Calculated properties

Formula; Symmetry; System; Method; Remark; Result
bond scission of adsorbed CHCHCHCHCCH that gives CHCCHCHCHC* and H* on copper (111); -; -; harmonic transition-state theory on r2SCAN+rVV10//rev-vdW-DF2; the same calculation in rev-vdW-DF2 missed its lab check on barriers; "lg(k_fwd/s⁻¹) at 200 °C 6.6; lg(k_fwd/s⁻¹) at 300 °C 7.7; lg(k_fwd/s⁻¹) at 400 °C 8.5; lg(k_rev/s⁻¹) at 300 °C, site-normalised, unit coverages 7.6"
rutile tin dioxide; P4₂/mnm, tetragonal; F–In complex (F_O–In_Sn), charge +1, spin 1/2, about Cs symmetry, nucleus: Sn with 6 O at 2.00 to 2.17 Å, 2.17 Å from the atom with the most spin; PBEsol on HSE06 geometries; the isotropic part lacks core polarization; "Fermi contact term of the ¹¹⁹Sn hyperfine interaction 122 MHz; anisotropic part (A∥ − a)/2 of the ¹¹⁹Sn hyperfine interaction 2.64 MHz"
ordered In₀.₇₅Al₀.₂₅As; P4̄3m, cubic; interstitial Au atom (Auᵢ), chemically ordered alloy; HSE06 + a hydrogenic model with r2SCAN's band mass; "a lower state may be missing; spin-orbit coupling matters here, and is left out; less sure for a partly filled d or f shell; this method missed its lab check"; "charge-state transition level (0/+1) referenced to the VBM 1.04 eV; charge-state transition level (0/+1) under the CBM 0.00 eV"
aqueous oxidation of the Si-H bond of SiH2(NH2)-H (a cluster model of hydrogen-rich nitride or polysilazane) by peracetic acid; -; stepwise oxidation mechanism, 3 additional explicit waters, etchant concentration 1 mol/L; DLPNO-CCSD(T)/CBS//B3LYP-D4 plus ωB97M-V/SMD solvation; "this method missed its lab check; no saddle was found, so a constrained structure stands in for it"; relative Gibbs energy of TS1 (Si-O formation, 25 °C, separated reactants taken as zero) 41.7 kJ mol⁻¹
regular O atom near the interface of SiO2 on Si0.75Ge0.25(001) strained to Si; -; 0.5 Å into the amorphous SiO2 from interface 2, total charge +1, reaction: H in a bond of the channel → H on the interface's O; r²SCAN; "one path at one site in one model; an end point may not be fully relaxed; the reactants have a lower arrangement; not checked against measurements"; "barrier for the forward reaction 1.26 eV; ΔE_rxn 0.24 eV"
wurtzite aluminum nitride; P6₃mc, hexagonal; Hf–N complex (Hf_Al–Nᵢ), charge +1, spin 1/2, about C1 symmetry, nucleus: N with 4 Al at 1.86 to 1.90 Å, 3.68 Å from the atom with the most spin, mean of 2 alike; r2SCAN on HSE06 geometries; -; "¹⁴N quadrupole coupling constant e²qQ/h -0.41 MHz; Voronoi spin population of the atom 0.033 electrons"
bare β-Ga2O3(010); -; "band of the rock of CH3 bonded to N (mixed with the antisymmetric deformation of CH3 bonded to N; the highest in wavenumber of 3 such; one mode per cell) at the reacting site after the step SiMe3(NMe2) → SiMe3* + NMe2*, 1.4 nm² cell"; rev-vdW-DF2; "not checked against measurements; the product may have lower forms"; infrared intensity per cell for polarization perpendicular to the surface 0.6 km/mol
an extra Rh atom in hydrogenated amorphous carbon (a-C:H) with 36% H; -; Fermi level at mid-gap; HSE06 on r2SCAN geometries; "not checked against measurements; the glass is a bond-switching model"; equilibrium charge state 0.00 e
diffusion of the interstitial H along the coincidence interface of tetragonal MoSi2(110) with Si-terminated 3C-SiC(111); -; surface cell ratio 4:9, misorientation 0.1°, ε1 = -2% and ε2 = -2.3% in SiC; PBEsol; "the same calculation in r2SCAN missed its lab check; an idealized interface"; "barrier height for diffusive migration along [1̄11] 1.10 eV; migration activation energy in-plane, at right angles to [1̄11] 1.10 eV; migration barrier along the easiest direction, referenced to bulk 0.68 eV; migration barrier in the easiest direction minus the bulk's, plus the segregation energy -0.49 eV"
F⁻-induced Si–Ge bond scission in the SiGe model cluster Si(GeH₃)(OH)₂-GeH₃ in water; -; associative attack at 1 molar etchant, with 2 more water molecules included explicitly; PBE0-D3(BJ)/SMD//B3LYP-D4; this method missed its lab check; G(product complex) − G(separated reactants) at 25 °C -61.5 kJ mol⁻¹
non-crystalline In-Zn oxide of metal composition In:Zn = 5:1; -; "Zn atom (bonded to 4 O; 2.65 Å from the defect) at an O vacancy (charge 0; the missing O was bonded to 2 In and 2 Zn; nearest metals In at 1.6 Å, Zn at 1.9 Å, In at 2.2 Å, Zn at 2.7 Å and In at 3.8 Å)"; LAK on r2SCAN geometries; "such values missed their lab check; a learned potential made the glass; it may ionize in a larger cell"; ⁶⁷Zn quadrupolar coupling constant C_Q 37.1 MHz
corundum (alumina); -; Y–O complex (Y_Al–Oᵢ), charge +2, spin 1, about C1 symmetry, nucleus: Y with 8 O at 2.07 to 2.96 Å, part of the defect, 4.21 Å from the atom with the most spin; HSE06; the isotropic part lacks core polarization; "isotropic HFCC of ⁸⁹Y -3.00 MHz; axial component b of the ⁸⁹Y hyperfine tensor (where A∥ = a + 2b) -1.18 MHz"